Computed values

rev-vdW-DF2 run on HN(CH₃)₂/Ir(111) adsorption system finished: shortest bond from adsorbate N to surface Ir = 2.19 Å, C-N bond length within the adsorbate = 1.48 Å